Calculated properties

r2SCAN+U+rVV10 gives the rubidium silver manganese chloride RbAgMnCl4 (space group P21/m) a Cl 3p orbital occupancy per atom of 5.7 and a normalized first moment of the occupied Cl 3p projected density of states about the VBM of -2.42 eV.
r2SCAN+rVV10 gives Sr3Pd2As3 (space group Cmcm) a Pd 4d orbital occupancy per atom of 9.5, a palladium 4d band centre (filled states only, Fermi level at zero) of -2.83 eV, an As 4s orbital occupancy per atom of 1.7, an arsenic 4s band centre (filled states only, Fermi level at zero) of -10.67 eV, an As 4p orbital occupancy per atom of 4.2 and an arsenic 4p band centre (filled states only, Fermi level at zero) of -2.56 eV.